Within r²SCAN+rVV10, an unsupported (101) slab of rutile GeO2 (space group P42/mnm) containing 10 cation layers (adsorbate-free) (remark: not checked against measurements; the k-mesh can miss a band edge) is found to have an ionisation energy (mean of both faces) of 7.77 eV, an electron affinity (mean of both faces) of 5.54 eV and a theoretical band gap (counting any surface states) of 2.22 eV.
The band of the scissor of SH2 bonded to Zn (2 modes per cell) at the reacting site after the step S-H* + HfCl4 → S-HfCl3* + HCl on zinc-blende ZnS(110) with 1 ML of H2S (one per surface Zn), one-third dissociated into SH and H (lateral cell size 1.2 nm²) was studied in r²SCAN+rVV10 (remark: the product may have lower forms), where its harmonic wavenumber (intensity-weighted mean) equals 1156 cm-1 and its harmonic wavenumber with D in place of H equals 829 cm-1.
A surface O atom (bonded to Zr, and to Zr of the adsorbate; accepting an H bond from O; 0.3 Å above the adsorbate-free surface's top heavy atom) beside the adsorbed product of the step O-Zr(C5H5)(NMe2)2* + O3 → O-Zr(C5H5)(NMe2)(NMeCH2-OOOH)* (earlier: ZrCp(NMe2)3 binds at O-H and loses NMe2 as HNMe2) on monoclinic ZrO2(-111) hydroxylated to 4.5 bridged OH groups/nm² (coverage 0.75 × 10¹⁴ cm⁻²) was studied in r²SCAN ΔSCF on r²SCAN+rVV10 geometries (remark: its lab check passed, but had no case like this; the product may have lower forms), where its core-level O 1s binding energy (from the vacuum level of the adsorbate-free surface, calibrated to one measured line) equals 534.18 eV, its core-level O 1s binding-energy shift (relative to the substrate's own line) equals -0.48 eV, its initial-state part of the O 1s shift (relative to the substrate's own line) equals -0.37 eV and its final-state (screening) part of the O 1s shift (relative to the substrate's own line) equals -0.11 eV.
Within PBE0-D3(BJ)/SMD//B3LYP-D4, the aqueous reaction in which a water molecule, assisted by H3PO4, cleaves the Si-H bond of SiF3-H (extra explicit waters: 3, etchant: 1 M, mechanism: associative) (remark: this method missed its lab check; the change with temperature is unreliable) is found to have a log10 of the Eyring rate per bond in s⁻¹ (80 °C, 1 mol/L of etchant) of 2.0 and a log10 of the Eyring rate per bond in s⁻¹ (160 °C, 1 mol/L of etchant) of 2.4.
The Vac_O–Ti_Ga center in beta-gallium oxide (6 O around the Ga site (mean 2.00 Å) and 3 Ga around the O site (mean 1.87 Å), M = 1 μ_B for charge +2, 0 μ_B for charge +1, charge +2 in its metastable form) was studied in HSE06 (remark: one charge is never the lowest (negative U); the pair isn't bound at some charges), where its transition level above valence band (+2/+1) equals 1.65 eV and its transition level below conduction band (+2/+1) equals 2.56 eV.
the gas-phase dissociation SiCl3(hmds)⁺ → SiCl2(hmds)⁺ (rearranged) + Cl (hmds: bis(trimethylsilyl)amido) was studied in ωB97M-V//ωB97X-D3(BJ) (remark: not checked against measurements), where its dissociation energy at 0 K equals 1.38 eV.
Within DD-PBE0 on HSE06 geometries, F on O's site next to F on O's site in HfZrO4 (Pc) (polar orthorhombic phase, Hf and Zr in alternate (001) planes, charge -1, spin 1/2, on the O site with 1 Hf and 2 Zr at a mean 2.11 Å and the O site with 1 Hf and 2 Zr at a mean 2.11 Å, about C1 symmetry, nucleus: Zr with 5 O at 2.17 to 2.80 Å and 2 F at 2.20 to 2.32 Å, with the most spin) (remark: this charge is never the stable one) is found to have a net spin on the atom (in its Voronoi cell) of 0.439 electrons.
the reaction Si2H6* → SiH3SiH2* + H* on Si-terminated PtSi(011) (axes b < a < c) precovered with 5.1 F per nm² (1.58 nm² cell) was studied in harmonic transition-state theory on optB88-vdW//rev-vdW-DF2 (remark: the same calculation in rev-vdW-DF2 missed its lab check on clean surfaces' barriers), where its log10 of the backward rate constant in s⁻¹ (300 °C, per site at unit coverages) equals 10.5.
Ge on Si's site next to P on Si's site in β-Si3N4 (P63/m) (in its lowest form at each charge) was studied in HSE06 (remark: not checked against measurements), where its change in formation energy at a hydrostatic volume change of -1.5% (charge +1, Fermi level at the valence band top) equals 24 meV, its change in formation energy at a hydrostatic volume change of +1.5% (charge +1, Fermi level at the valence band top) equals -23 meV, its change in formation energy at -2% biaxial strain in the (001) plane (charge +1, Fermi level at the valence band top) equals 86 meV, its change in formation energy at +2% biaxial strain in the (001) plane (charge +1, Fermi level at the valence band top) equals -82 meV, its change in formation energy at -1% strain under uniaxial stress along [100] in the most favourable orientation (charge +1, Fermi level at the valence band top) equals 4 meV and its change in formation energy at +1% strain under uniaxial stress along [100] in the most favourable orientation (charge +1, Fermi level at the valence band top) equals -21 meV.
Within r²SCAN on HSE06 geometries, the Y_Hf–N_O center in monoclinic hafnium oxide (No. 14) (charge -1, spin 1/2, on the O site with 4 Hf at a mean 2.20 Å, about C1 symmetry, nucleus: Hf with 6 O at 2.04 to 2.30 Å and 1 N at 2.15 Å, 2.15 Å from the atom with the most spin) (remark: this charge is never the stable one; the isotropic part lacks core polarization) is found to have an isotropic ¹⁷⁷Hf hyperfine coupling a of -19.6 MHz and an axial ¹⁷⁷Hf hyperfine coupling b (A∥ = a + 2b) of 0.83 MHz.
diffusion of the interstitial Al in bulk WC-type TaN was studied in RPBE (remark: not checked against measurements), where its migration barrier equals 2.27 eV.
Si,Ti-codoped polar orthorhombic ZrO2 (Pca2₁) with 3.12% Si and 3.12% Ti on the cation sites (stress-free, single Zr30SiTiO64 special quasirandom structure, lowest-barrier path found without constraints for polarization reversal in 32 formula units) was studied in r2SCAN (remark: not checked against measurements; the polar phase is strongly distorted), where its switching barrier equals 0.5 meV per formula unit.